The (0 1 0) surface of Sc₃AsTe in P2₁/m (slab thickness = 7.9 Å) was studied in GGA-PBEsol, where its work function Φ equals 3.5 eV.